Calculated properties

hexagonal MgBe$_{3}$TiB$_{3}$P$_{3}$O$_{18}$ (P$\bar{6}$c2, hexagonal) by HSE06 => E$_{form}$ -2.61 eV per atom
cubic NiPd$_{6}$Te (Fm$\bar{3}$m, cubic) by PBEsol (remark: the magnetic order is undecided) => largest atomic magnetic moment 0.56 Bohr magnetons, volume magnetization μ$_{0M}$ 0.08 T, abs((N_↑ − N_↓)/(N_↑ + N_↓)) at E$_{F}$ 37 %, E(lowest non-FM order) − E(FM) 3 meV per magnetic atom
rhombohedral PbTiO$_{3}$ (R$\bar{3}$, rhombohedral) by r²SCAN+U+rVV10 => calculated density 6.60 g/cm3; vs measured: PbTiO3 (P4mm): density 7.78 g/cm³ (ceramic)
rhombohedral VWN$_{3}$ (R$\bar{3}$, rhombohedral) by r²SCAN+rVV10 => E$_{form}$ -0.70 eV per atom
TaWCo4B2 (Amm2) by r²SCAN => calculated density 12.31 g/cm3, energy relative to competing phases 67 meV per atom, energy of cohesion 6.20 eV per atom, DOS at the Fermi level 0.21 per eV per atom
orthorhombic Mg$_{14}$ZnFeO$_{16}$ (Pmmm, orthorhombic) by r²SCAN+U => E$_{form}$ -2.85 eV per atom
monoclinic Nb$_{2}$SeS$_{2}$ (C2/c, monoclinic) by r²SCAN+rVV10 => E$_{form}$ -1.25 eV per atom
(11$\bar{2}$1) hexagonal Hf$_{6}$WSb$_{2}$ surface (P$\bar{6}$2m, hexagonal) by r²SCAN => surface energy γ 1.66 J/m²
orthorhombic Nb$_{3}$Mn$_{6}$GaGe$_{2}$ (Immm, orthorhombic) by r²SCAN => net magnetization 1.37 Bohr magnetons per atom
tetragonal FeTiN (P4/nmm, tetragonal) by r²SCAN => net magnetization 0.00 Bohr magnetons per atom
orthorhombic LiBe$_{2}$BO$_{4}$ (Pmn2$_{1}$, orthorhombic) by r²SCAN => E$_{form}$ -2.76 eV per atom
MgVO2 (P2/c) by HSE06 => calculated E$_{g}$ 3.23 eV
Zn3O2(CO3) (Cm), no spin by r²SCAN+rVV10 => calculated density 5.11 g/cm3, energy of cohesion 4.58 eV per atom
monoclinic Y$_{2}$MnCoSn$_{2}$ (P2$_{1}$/m, monoclinic) by r²SCAN => calculated density 6.65 g/cm3, energy relative to competing phases 96 meV per atom, energy of cohesion 4.32 eV per atom, DOS at the Fermi level 0.40 per eV per atom
tetragonal YScZrO$_{5}$ (P4mm, tetragonal) by r²SCAN => E$_{form}$ -3.74 eV per atom
rhombohedral Ca$_{3}$N$_{2}$ (R$\bar{3}$c, rhombohedral) by r²SCAN => V/N 18.1 A^3/atom